Simulation summary

Formula  Symmetry  System  Functional  Result
Na2Pb5Sn  P4/mmm  -  PET-OMAD, harmonic (on a structure that the potential relaxed and DFT didn't)  lowest zone-center optical phonon frequency (MLIP, imaginary shown as negative) 35 cm⁻¹; ML-potential frequency of the top Gamma-point phonon excluding the LO shift 150 cm⁻¹; phonon ω<sub>min</sub> over cell-doubling q (ML potential, < 0 if imaginary) 21 cm⁻¹; wavenumber of the largest imaginary mode from a machine-learned force field (written as negative, 0 if absent) 0 cm⁻¹; highest phonon frequency from a machine-learned interatomic potential 153 cm⁻¹; mean phonon frequency ⟨ω⟩ (MLIP) 74 cm⁻¹
Be<sub>2</sub>Pd<sub>5</sub>Y  I4/mmm, No. 139  element: Be  a learned potential, harmonic, on a structure that the potential relaxed and DFT didn't  lowest zone-center optical phonon frequency (MLIP, imaginary shown as negative) 86 cm⁻¹; ML-potential frequency of the top Gamma-point phonon excluding the LO shift 412 cm⁻¹; phonon ω<sub>min</sub> over cell-doubling q (ML potential, < 0 if imaginary) 51 cm⁻¹; wavenumber of the largest imaginary mode from a machine-learned force field (written as negative, 0 if absent) 0 cm⁻¹; highest phonon frequency from a machine-learned interatomic potential 423 cm⁻¹; mean phonon frequency ⟨ω⟩ (MLIP) 200 cm⁻¹
MoHf<sub>2</sub>Ge<sub>2</sub>  P4/mbm, No. 127  element: Ge  a learned potential, harmonic, on a structure that the potential relaxed and DFT didn't  lowest zone-center optical phonon frequency (MLIP, imaginary shown as negative) 59 cm⁻¹; ML-potential frequency of the top Gamma-point phonon excluding the LO shift 283 cm⁻¹; phonon ω<sub>min</sub> over cell-doubling q (ML potential, < 0 if imaginary) 60 cm⁻¹; wavenumber of the largest imaginary mode from a machine-learned force field (written as negative, 0 if absent) 0 cm⁻¹; highest phonon frequency from a machine-learned interatomic potential 293 cm⁻¹; mean phonon frequency ⟨ω⟩ (MLIP) 172 cm⁻¹
Sr3AsCl3  Pm-3m  element: Sr  a learned potential, harmonic, on a structure that the potential relaxed and DFT didn't  lowest zone-center optical phonon frequency (MLIP, imaginary shown as negative) 62 cm⁻¹; ML-potential frequency of the top Gamma-point phonon excluding the LO shift 189 cm⁻¹; phonon ω<sub>min</sub> over cell-doubling q (ML potential, < 0 if imaginary) 42 cm⁻¹; wavenumber of the largest imaginary mode from a machine-learned force field (written as negative, 0 if absent) 0 cm⁻¹; highest phonon frequency from a machine-learned interatomic potential 237 cm⁻¹; mean phonon frequency ⟨ω⟩ (MLIP) 124 cm⁻¹
VBaO<sub>3</sub>F  Pnma, No. 62  -  a learned potential, harmonic, on a structure that the potential relaxed and DFT didn't  lowest zone-center optical phonon frequency (MLIP, imaginary shown as negative) 43 cm⁻¹; ML-potential frequency of the top Gamma-point phonon excluding the LO shift 943 cm⁻¹; phonon ω<sub>min</sub> over cell-doubling q (ML potential, < 0 if imaginary) 23 cm⁻¹; wavenumber of the largest imaginary mode from a machine-learned force field (written as negative, 0 if absent) 0 cm⁻¹; highest phonon frequency from a machine-learned interatomic potential 1010 cm⁻¹; mean phonon frequency ⟨ω⟩ (MLIP) 339 cm⁻¹
IrCoSb<sub>2</sub>  P-3m1, No. 164  element: Sb  a learned potential, harmonic, on a structure that the potential relaxed and DFT didn't  lowest zone-center optical phonon frequency (MLIP, imaginary shown as negative) 113 cm⁻¹; ML-potential frequency of the top Gamma-point phonon excluding the LO shift 253 cm⁻¹; phonon ω<sub>min</sub> over cell-doubling q (ML potential, < 0 if imaginary) 57 cm⁻¹; wavenumber of the largest imaginary mode from a machine-learned force field (written as negative, 0 if absent) 0 cm⁻¹; highest phonon frequency from a machine-learned interatomic potential 260 cm⁻¹; mean phonon frequency ⟨ω⟩ (MLIP) 148 cm⁻¹
barium calcium titanium oxide (BaCaTi₂O₆)  #107  -  a learned potential, harmonic, on a structure that the potential relaxed and DFT didn't  lowest zone-center optical phonon frequency (MLIP, imaginary shown as negative) -76 cm⁻¹; ML-potential frequency of the top Gamma-point phonon excluding the LO shift 841 cm⁻¹; phonon ω<sub>min</sub> over cell-doubling q (ML potential, < 0 if imaginary) -18 cm⁻¹; wavenumber of the largest imaginary mode from a machine-learned force field (written as negative, 0 if absent) -76 cm⁻¹; highest phonon frequency from a machine-learned interatomic potential 841 cm⁻¹
KBSe2  C2/c  element: K  a learned potential, harmonic, on a structure that the potential relaxed and DFT didn't  lowest zone-center optical phonon frequency (MLIP, imaginary shown as negative) 12 cm⁻¹; ML-potential frequency of the top Gamma-point phonon excluding the LO shift 727 cm⁻¹; phonon ω<sub>min</sub> over cell-doubling q (ML potential, < 0 if imaginary) 26 cm⁻¹; wavenumber of the largest imaginary mode from a machine-learned force field (written as negative, 0 if absent) 0 cm⁻¹; highest phonon frequency from a machine-learned interatomic potential 735 cm⁻¹; mean phonon frequency ⟨ω⟩ (MLIP) 239 cm⁻¹
La<sub>2</sub>IClO<sub>6</sub>  Pmna, No. 53  element: I  a learned potential, harmonic, on a structure that the potential relaxed and DFT didn't  lowest zone-center optical phonon frequency (MLIP, imaginary shown as negative) -18 cm⁻¹; ML-potential frequency of the top Gamma-point phonon excluding the LO shift 769 cm⁻¹; phonon ω<sub>min</sub> over cell-doubling q (ML potential, < 0 if imaginary) -27 cm⁻¹; wavenumber of the largest imaginary mode from a machine-learned force field (written as negative, 0 if absent) -27 cm⁻¹; highest phonon frequency from a machine-learned interatomic potential 789 cm⁻¹
Mo<sub>2</sub>NbTi<sub>2</sub>  I4/mmm, No. 139  -  PET-MAD, harmonic (on a structure that the potential relaxed and DFT didn't)  lowest zone-center optical phonon frequency (MLIP, imaginary shown as negative) 106 cm⁻¹; ML-potential frequency of the top Gamma-point phonon excluding the LO shift 262 cm⁻¹; phonon ω<sub>min</sub> over cell-doubling q (ML potential, < 0 if imaginary) 45 cm⁻¹; wavenumber of the largest imaginary mode from a machine-learned force field (written as negative, 0 if absent) 0 cm⁻¹; highest phonon frequency from a machine-learned interatomic potential 263 cm⁻¹; mean phonon frequency ⟨ω⟩ (MLIP) 182 cm⁻¹
KNa2PO4  Pnma  -  PET-MAD, harmonic, on a structure that the potential relaxed and DFT didn't  lowest zone-center optical phonon frequency (MLIP, imaginary shown as negative) 19 cm⁻¹; ML-potential frequency of the top Gamma-point phonon excluding the LO shift 1062 cm⁻¹; phonon ω<sub>min</sub> over cell-doubling q (ML potential, < 0 if imaginary) 37 cm⁻¹; wavenumber of the largest imaginary mode from a machine-learned force field (written as negative, 0 if absent) 0 cm⁻¹; highest phonon frequency from a machine-learned interatomic potential 1087 cm⁻¹; mean phonon frequency ⟨ω⟩ (MLIP) 373 cm⁻¹
Co<sub>2</sub>WP<sub>3</sub>  P-6m2, No. 187  element: Co  PET-OMat, harmonic (on a structure that the potential relaxed and DFT didn't)  lowest zone-center optical phonon frequency (MLIP, imaginary shown as negative) 137 cm⁻¹; ML-potential frequency of the top Gamma-point phonon excluding the LO shift 368 cm⁻¹; phonon ω<sub>min</sub> over cell-doubling q (ML potential, < 0 if imaginary) -93 cm⁻¹; wavenumber of the largest imaginary mode from a machine-learned force field (written as negative, 0 if absent) -93 cm⁻¹; highest phonon frequency from a machine-learned interatomic potential 412 cm⁻¹
Ti<sub>4</sub>Nd<sub>4</sub>O<sub>9</sub>Se<sub>5</sub>  P4/mmm, No. 123  -  a learned potential, harmonic, on a structure that the potential relaxed and DFT didn't  lowest zone-center optical phonon frequency (MLIP, imaginary shown as negative) 29 cm⁻¹; ML-potential frequency of the top Gamma-point phonon excluding the LO shift 878 cm⁻¹; phonon ω<sub>min</sub> over cell-doubling q (ML potential, < 0 if imaginary) 16 cm⁻¹; wavenumber of the largest imaginary mode from a machine-learned force field (written as negative, 0 if absent) 0 cm⁻¹; highest phonon frequency from a machine-learned interatomic potential 898 cm⁻¹; mean phonon frequency ⟨ω⟩ (MLIP) 268 cm⁻¹
HgCaSr  Pnma, No. 62  element: Sr  a learned potential, harmonic, on a structure that the potential relaxed and DFT didn't  lowest zone-center optical phonon frequency (MLIP, imaginary shown as negative) 35 cm⁻¹; ML-potential frequency of the top Gamma-point phonon excluding the LO shift 172 cm⁻¹; phonon ω<sub>min</sub> over cell-doubling q (ML potential, < 0 if imaginary) 21 cm⁻¹; wavenumber of the largest imaginary mode from a machine-learned force field (written as negative, 0 if absent) 0 cm⁻¹; highest phonon frequency from a machine-learned interatomic potential 173 cm⁻¹; mean phonon frequency ⟨ω⟩ (MLIP) 90 cm⁻¹
BeLiSi  P4/nmm, No. 129  -  PET-MAD, harmonic (on a structure that the potential relaxed and DFT didn't)  lowest zone-center optical phonon frequency (MLIP, imaginary shown as negative) 215 cm⁻¹; ML-potential frequency of the top Gamma-point phonon excluding the LO shift 484 cm⁻¹; phonon ω<sub>min</sub> over cell-doubling q (ML potential, < 0 if imaginary) 32 cm⁻¹; wavenumber of the largest imaginary mode from a machine-learned force field (written as negative, 0 if absent) -97 cm⁻¹; highest phonon frequency from a machine-learned interatomic potential 516 cm⁻¹
Ca<sub>3</sub>B<sub>3</sub>AsH<sub>12</sub>  P-43m, No. 215  -  a learned potential, harmonic, on a structure that the potential relaxed and DFT didn't  lowest zone-center optical phonon frequency (MLIP, imaginary shown as negative) 117 cm⁻¹; ML-potential frequency of the top Gamma-point phonon excluding the LO shift 2490 cm⁻¹; phonon ω<sub>min</sub> over cell-doubling q (ML potential, < 0 if imaginary) 65 cm⁻¹; wavenumber of the largest imaginary mode from a machine-learned force field (written as negative, 0 if absent) 0 cm⁻¹; highest phonon frequency from a machine-learned interatomic potential 2501 cm⁻¹; mean phonon frequency ⟨ω⟩ (MLIP) 969 cm⁻¹